First-principles data

Compound & Case & Method & Remark & Result \\
\hline
O interstitial near the amorphous HfO$_{2}$/amorphous In$_{3}$GaZn$_{2}$O$_{8}$ interface & 1.4 Å deep in amorphous HfO$_{2}$ measured from interface 2, 0 state with 2 Hf and 1 O neighbours, -2 state with 2 Hf and 1 Zn neighbours & HISS & one site in one model; one charge is only metastable; the defect moves or rebonds away from this site; not converged with the cell's size; the same calculation in HSE06 missed its lab check & ε(0/-1) − E$_{VBM}$, a-In$_{3}$GaZn$_{2}$O$_{8}$ 3.41 eV \\
Al_In point defect close to the interface of amorphous Al$_{2}$O$_{3}$ on amorphous In$_{3}$GaZn$_{2}$O$_{8}$ & 5-coordinated site (all O) in amorphous Al$_{2}$O$_{3}$, 0.1 Å away from interface 1 & TASK & one site in one model; one charge is only metastable; the glass itself may hold the carrier; involves a charge at which the stack's own anions bond to each other; the same calculation in HSE06 missed its lab check & ε(+2/+1) − E$_{VBM}$, a-In$_{3}$GaZn$_{2}$O$_{8}$ -0.20 eV; ε(+2/0) − E$_{VBM}$, a-In$_{3}$GaZn$_{2}$O$_{8}$ -0.23 eV \\